Calculated properties

At the r²SCAN with HSE06 band edges level, an interstitial Ar atom in orthorhombic yttrium trifluoride (best-case growth conditions for incorporation, μ_Ar = 0 eV with the elemental standard state as zero) (remark: a lower state may be missing; not checked against measurements) shows a defect formation energy at the valence band maximum (q = 0) of 5.16 eV, a defect formation energy at the valence band maximum (q = -1) of 14.24 eV, a defect formation energy at the valence band maximum (q = -2) of 23.18 eV, a defect formation energy at the valence band maximum (q = -3) of 33.04 eV, a defect formation energy at the valence band maximum (q = -4) of 42.45 eV and a midgap formation energy of 5.16 eV.
According to r²SCAN with HSE06 band edges + a polaron self-interaction correction, Bi on Si's site in Si2CN4 in Aea2 (with chemical potentials relative to the elements of 0 eV for Bi and -2.98 eV for Si) (remark: the host itself is unstable; the chemical potentials are unsure; not converged with the cell's size; not checked against measurements) has a defect formation energy at the valence band maximum (q = 0) of 2.91 eV.
According to r²SCAN with HSE06 band edges, Mn on Zn's site in MgZn7Se8 in F-43m (an ordered alloy, on the 4b site with 4 Se neighbours at a mean 2.47 Å, in the growth that favours it most, with chemical potentials relative to the elements of -1.87 eV for Mn and -1.55 eV for Zn) (remark: the defect may not keep this charge in a larger cell; not checked against measurements) has a defect formation energy at the valence band maximum (q = +2) of 0.48 eV and a defect formation energy at the valence band maximum (q = +1) of 0.15 eV.
At the HSE06 level, As substituting for O in alpha-aluminium oxide in R-3c (using elemental reference phases for the atomic chemical potentials) (remark: not checked against measurements) shows a defect formation energy at the valence band maximum (q = +4) of -1.47 eV.
At the r²SCAN+rVV10 with HSE06 band edges level, an interstitial Ti atom in antimonselite (antimony(III) selenide) (best-case growth conditions for incorporation, μ_Ti = -2.97 eV with the elemental standard state as zero) (remark: a lower state may be missing; not checked against measurements) shows a defect formation energy at the valence band maximum (q = -2) of 4.86 eV and a midgap formation energy of 1.43 eV.
At the r²SCAN+rVV10 with HSE06 band edges + a hydrogenic model with r²SCAN's band mass level, As substituting for Te in monoclinic BiSbTe₃ in P2/m (ordered alloy, site 2n, 1 × Sb + 2 × Bi at ⟨d⟩ = 3.04 Å, defect-favouring growth conditions, Δμ(As) = 0 eV and Δμ(Te) = -0.2 eV vs. the elements) (remark: an unsure finite-size correction; not checked against measurements) shows a defect formation energy at the valence band maximum (q = 0) of 0.67 eV.
At the r²SCAN with HSE06 band edges level, an interstitial Ar atom in fluorite calcium difluoride (best-case growth conditions for incorporation, μ_Ar = 0 eV with the elemental standard state as zero) (remark: a lower state may be missing; not checked against measurements) shows a defect formation energy at the valence band maximum (q = 0) of 3.40 eV and a midgap formation energy of 3.40 eV.
According to r²SCAN with HSE06 band edges, Sc substituting for Al in magnesium aluminum oxide spinel (at the chemical-potential limit giving the lowest formation energy, Δμ(Sc) = -1.42 eV, Δμ(Al) = -0.18 eV (elemental references)) (remark: not checked against measurements) has a defect formation energy at the valence band maximum (q = 0) of 0.67 eV, a defect formation energy at the valence band maximum (q = -1) of 8.01 eV and a midgap formation energy of 0.67 eV.
At the r²SCAN+rVV10 with HSE06 band edges level, Ir substituting for As in monoclinic arsenic(III) selenide (Wyckoff site 4e with 3 Se neighbors at an average distance of 2.43 Å, under the growth conditions most favorable to the defect, Δμ_Ir = -1.54 eV and Δμ_As = -0.34 eV relative to the elemental phases) (remark: a lower state may be missing; not checked against measurements) shows a defect formation energy at the valence band maximum (q = +2) of 2.24 eV, a defect formation energy at the valence band maximum (q = 0) of 2.50 eV, a defect formation energy at the valence band maximum (q = -1) of 3.95 eV, a defect formation energy at the valence band maximum (q = -2) of 5.22 eV, a defect formation energy at the valence band maximum (q = -3) of 6.94 eV and a midgap formation energy of 2.50 eV.
According to HSE06, interstitial Au in cubic La2O3 in Ia-3 (with the pure elements as reservoirs) (remark: a lower state may be missing; the guest may have taken a host atom's site; not checked against measurements) has a defect formation energy at the valence band maximum (q = -1) of 6.75 eV.
At the r²SCAN with HSE06 band edges level, Sn substituting for Ga in cubic ordered Ga₀.₈₇₅Al₀.₁₂₅As in F-43m (ordered alloy, Wyckoff position 4a, neighbors: 4 As, mean distance 2.46 Å, optimal growth conditions for incorporation on this site, element-referenced chemical potentials Sn: 0 eV, Ga: -0.75 eV) (remark: not checked against measurements) shows a defect formation energy at the valence band maximum (q = +1) of -0.49 eV, a defect formation energy at the valence band maximum (q = -1) of 3.20 eV and a midgap formation energy of 0.25 eV.
According to HSE06, Re substituting for Pb in orthorhombic lead zirconium oxide (PbZrO₃) in Pbam (Wyckoff 4h site, 8 O neighbours at 2.73 Å on average, chemical potentials of the pure elements) (remark: a hybrid suits this metal reservoir poorly; not checked against measurements) has a defect formation energy at the valence band maximum (q = -2) of 9.29 eV and a defect formation energy at the valence band maximum (q = -3) of 12.38 eV.
According to r²SCAN+rVV10 with HSE06 band edges, Zn substituting for Al in tetragonal ordered Ga₀.₅Al₀.₅Sb in P-4m2 (ordered phase of the alloy, optimal growth conditions for incorporation, chemical potentials of 0 eV (Zn) and -0.37 eV (Al) relative to their elemental references) (remark: not checked against measurements) has a defect formation energy at the valence band maximum (q = -1) of 0.54 eV and a midgap formation energy of -0.01 eV.
According to r²SCAN with HSE06 band edges, C substituting for O in orthorhombic ordered Mg₀.₅Zn₀.₅O in Pmc2₁ (ordered alloy, substitution at a 2a site surrounded by 2 magnesium and 2 zinc atoms on average 1.98 Å away, grown to best favour this substitution, with carbon and oxygen chemical potentials of 0 and -3.28 eV referenced to the pure elements) (remark: the host itself is unstable; the chemical potentials are unsure; an unsure finite-size correction; not checked against measurements) has a defect formation energy at the valence band maximum (q = +4) of -2.06 eV and a defect formation energy at the valence band maximum (q = +3) of -0.49 eV.
According to r²SCAN+rVV10 with HSE06 band edges, an interstitial Li atom in cubic ordered AlSb₀.₇₅As₀.₂₅ in P-43m (alloy with ordered site occupancies, growth conditions best suited to forming the defect, μ_Li − μ_Li(elemental) = -0.85 eV) (remark: a lower state may be missing; not checked against measurements) has a defect formation energy at the valence band maximum (q = +1) of -0.55 eV and a midgap formation energy of 0.16 eV.
According to r²SCAN with HSE06 band edges, Se substituting for O in rhombohedral barium titanium oxide (at the chemical-potential limit giving the lowest formation energy, Δμ(Se) = -0.09 eV, Δμ(O) = -2.23 eV (elemental references)) (remark: not checked against measurements) has a defect formation energy at the valence band maximum (q = +4) of -2.14 eV, a defect formation energy at the valence band maximum (q = +3) of -0.55 eV, a defect formation energy at the valence band maximum (q = +2) of 0.43 eV, a defect formation energy at the valence band maximum (q = +1) of 2.15 eV, a defect formation energy at the valence band maximum (q = 0) of 3.58 eV and a midgap formation energy of 3.58 eV.
At the r²SCAN with HSE06 band edges level, Rh on Al's site in Ga3AlP4 in P-43m (an ordered alloy, in the growth that favours it most, with chemical potentials relative to the elements of -1.3 eV for Rh and -1.03 eV for Al) (remark: a lower state may be missing; not checked against measurements) shows a defect formation energy at the valence band maximum (q = +1) of 1.68 eV and a defect formation energy at the valence band maximum (q = 0) of 2.69 eV.
At the r²SCAN+rVV10 with HSE06 band edges level, As substituting for Bi in rhombohedral bismuth triselenide in R-3m (at the chemical-potential limit giving the lowest formation energy, Δμ(As) = 0 eV, Δμ(Bi) = -0.75 eV (elemental references)) (remark: not checked against measurements) shows a defect formation energy at the valence band maximum (q = +2) of 0.80 eV, a defect formation energy at the valence band maximum (q = 0) of 0.16 eV and a midgap formation energy of 0.16 eV.
At the r²SCAN with HSE06 band edges level, an interstitial W atom in monoclinic Al₇BN₈ in Cm (alloy with ordered site occupancies, growth conditions best suited to forming the defect, μ_W − μ_W(elemental) = 0 eV) (remark: a lower state may be missing; an unsure finite-size correction; not checked against measurements) shows a defect formation energy at the valence band maximum (q = +5) of -2.98 eV and a defect formation energy at the valence band maximum (q = +3) of -0.30 eV.
According to r²SCAN with HSE06 band edges, an interstitial K atom in cubic ordered Mg₀.₂₅Zn₀.₇₅Se in P-43m (alloy with ordered site occupancies, growth conditions best suited to forming the defect, μ_K − μ_K(elemental) = -1.4 eV) (remark: a lower state may be missing; not checked against measurements) has a defect formation energy at the valence band maximum (q = +1) of 1.04 eV and a midgap formation energy of 2.36 eV.
At the r²SCAN+rVV10 with HSE06 band edges level, C substituting for Mg in cubic ordered Mg₀.₇₅Cd₀.₂₅Te in P-43m (ordered phase of the alloy, optimal growth conditions for incorporation, chemical potentials of 0 eV (C) and -1.96 eV (Mg) relative to their elemental references) (remark: not checked against measurements) shows a defect formation energy at the valence band maximum (q = +2) of 3.62 eV, a defect formation energy at the valence band maximum (q = +1) of 4.14 eV, a defect formation energy at the valence band maximum (q = 0) of 5.13 eV, a defect formation energy at the valence band maximum (q = -1) of 7.37 eV, a defect formation energy at the valence band maximum (q = -2) of 9.72 eV and a midgap formation energy of 5.13 eV.
At the HSE06 level, an interstitial Mo atom in macedonite (lead titanium oxide) (using elemental reference phases for the atomic chemical potentials) (remark: a lower state may be missing; a hybrid suits this metal reservoir poorly; not checked against measurements) shows a defect formation energy at the valence band maximum (q = 0) of 3.99 eV.
According to r²SCAN+rVV10 with HSE06 band edges, Er substituting for Mo in 3R-molybdenum(IV) sulfide (at the chemical-potential limit giving the lowest formation energy, Δμ(Er) = -5.88 eV, Δμ(Mo) = -2.91 eV (elemental references)) (remark: an unsure finite-size correction; the guest's 4f shell is frozen; not checked against measurements) has a defect formation energy at the valence band maximum (q = -3) of 6.05 eV.
At the r²SCAN with HSE06 band edges level, Fe substituting for Pb in rhombohedral lead zirconate titanate 50/50 (Pb₂ZrTiO₆) in R3m (at the 3a Wyckoff position, CN = 9 (O), d_avg = 2.77 Å, growth conditions most favourable for incorporation, Δμ(Fe) = -0.53 eV, Δμ(Pb) = 0 eV, zero = pure element) (remark: not converged with the cell's size; a lower state may be missing; not checked against measurements) shows a defect formation energy at the valence band maximum (q = -2) of 7.87 eV.
At the r²SCAN with HSE06 band edges level, Bi substituting for Se in cubic ordered ZnSe₀.₂₅S₀.₇₅ in P-43m (ordered phase of the alloy, optimal growth conditions for incorporation, chemical potentials of 0 eV (Bi) and -1.7 eV (Se) relative to their elemental references) (remark: not checked against measurements) shows a defect formation energy at the valence band maximum (q = +2) of 0.62 eV, a defect formation energy at the valence band maximum (q = +1) of 1.05 eV, a defect formation energy at the valence band maximum (q = 0) of 2.10 eV, a defect formation energy at the valence band maximum (q = -1) of 3.68 eV and a midgap formation energy of 2.10 eV.
At the HSE06 level, Fe on Ta's site in ferroelectric LiTaO3 in R3c (with the pure elements as reservoirs) (remark: an unsure finite-size correction; a hybrid suits this metal reservoir poorly; not checked against measurements) shows a defect formation energy at the valence band maximum (q = +5) of 4.10 eV.
According to HSE06, Mo substituting for Si in sinoite (disilicon dinitride oxide) (using elemental reference phases for the atomic chemical potentials) (remark: a hybrid suits this metal reservoir poorly; not checked against measurements) has a defect formation energy at the valence band maximum (q = -4) of 26.33 eV.
According to r²SCAN+rVV10 with HSE06 band edges, Mg on Sb's site in stibnite Sb2S3 in Pnma (on the 4c site with 6 S neighbours at a mean 2.84 Å, in the growth that favours it most, with chemical potentials relative to the elements of -3.38 eV for Mg and -0.77 eV for Sb) (remark: not checked against measurements) has a defect formation energy at the valence band maximum (q = +1) of 0.43 eV, a defect formation energy at the valence band maximum (q = -1) of 1.42 eV and a midgap formation energy of 0.51 eV.
According to r²SCAN with HSE06 band edges, Ni on Ga's site in GaAl3P4 in P-43m (an ordered alloy, in the growth that favours it most, with chemical potentials relative to the elements of -0.66 eV for Ni and -0.74 eV for Ga) (remark: an unsure finite-size correction; not checked against measurements) has a defect formation energy at the valence band maximum (q = -3) of 7.87 eV.